Simulation summary

- reaction P(SiH3)3(g) + e⁻ → P(SiH3)2⁻(g) + SiH3(g): r²SCAN-D4//ωB97X-D3(BJ) (remark: not checked against measurements) thermochemical onset at 0 K 0.64 eV
- bare Ru(0001), Ti atom (bonded to 4 N, and to Ru of the surface) of intact adsorbed Ti(NMe2)4, coverage 0.99 per nm²: r²SCAN ΔSCF on r²SCAN+rVV10 geometries (remark: its lab check passed, but had no case like this; its calibration, in a metal, may not carry over; less sure for a transition metal in a compound) Ti 2p3/2 core-level binding energy relative to E_F (calibrated against one experimental peak) 455.01 eV
- one Mg atom on free-standing monolayer h-BN with a 21.8° tilt boundary of pentagons and heptagons, with N-N bonds: RPBE on r²SCAN+rVV10 geometries (remark: the same calculation in r2SCAN+rVV10 missed its lab check; the highest hop lies on one face, not in the crossing) transition-state energy for penetration relative to the free atom 1.93 eV, energy relative to an adatom on the pristine sheet at the transition state for passing through 1.88 eV
- SrZnSi (P6_3/mmc), r2SCAN structure: r²SCAN+SOC (ρ₀λ)_a, constant mean free path 55.9 ×10⁻¹⁶ Ω m², product of bulk resistivity and electron mean free path for current along c, with constant mean free path 176 ×10⁻¹⁶ Ω m², constant-mean-free-path ρλ (harmonic mean over the three principal axes) 72.4 ×10⁻¹⁶ Ω m²
- Se-substitutional Te in freestanding ML InSe: HSE06 hybrid DFT (remark: not checked against measurements) neutral defect formation energy (solid tellurium and solid selenium references) 0.43 eV
- fourth transition state in the aqueous cleavage of the Si-N bond of Si(NH2)2-NH in the ring Si(NH2)2NH(SiH2NH)2 (a cluster model of silicon nitride) by OH⁻, 3 further explicit waters, etchant at 1 mol/L, associative path; at this point: Si-N breaks and 2 H transfers: ωB97M-V/SMD//B3LYP-D4 Wiberg bond index of the Si–N bond to the leaving group 0.35, intrinsic atomic orbital partial charge on the central silicon atom 1.72 e, IAO charge q(N) of the leaving atom -0.97 e
- gaseous SbClBr⁻, triplet, anion of: bromochloroantimony: ωB97X-D3(BJ) (remark: a ground state's spin is unsure) harmonic normal-mode frequency no. 1 of 4 counted from the lowest 38 cm^-1, harmonic normal-mode frequency no. 2 of 4 counted from the lowest 38 cm^-1, harmonic normal-mode frequency no. 3 of 4 counted from the lowest 149 cm^-1, harmonic normal-mode frequency no. 4 of 4 counted from the lowest 225 cm^-1
- α-cristobalite SiO2(101) surface with 4.9 single silanols/nm², etch step (*O)Si(CH3)3 + HCl(g) → *OH + SiCl(CH3)3(g) (HCl breaking the last Si-O back bond), 1.63 nm² cell: HSE06-D3(BJ)//r²SCAN+rVV10 calculated E_gap (thin slab, incl. surface states, before reaction) 6.76 eV, pre-reaction highest occupied energy level of the slab with respect to vacuum -7.98 eV, position of the slab's lowest empty level prior to reaction, with the vacuum level set to zero -1.21 eV, calculated E_g of the thin slab at the TS, surface states included 6.42 eV, calculated HOMO–LUMO gap of the thin slab after the step (including surface states, any gaseous product removed) 7.75 eV, highest occupied energy level of the slab relative to vacuum after the reaction step and removal of any gaseous product -9.19 eV